Simulation summary

| crystal | space group | case | functional | result |
|---|---|---|---|---|
| MgZnTe₂ | R3m | at 1.5 GPa | DFT (PBEsol) | volume per atom 29.5 Å3/atom |
| SrHf₇ | Pmm2 | +2.25% biaxial strain in the (001) plane, other dimensions held | BLYP | DOS within ~0.2 eV of E_F 0.986 states/eV per atom; elastic strain energy 13.59 meV/atom; mean biaxial stress (tension positive) 3.781 GPa |
| YSc₆GaN₈ | Pmm2 | - | DFT (PBEsol) | theoretical band-gap energy 0.15 eV |
| CrB-type yttrium monosilicide | Cmcm | +1.2% biaxial strain in the (100) plane | MACE-MPA-0 (machine-learned potential) | volume per atom 22.1 Å3/atom |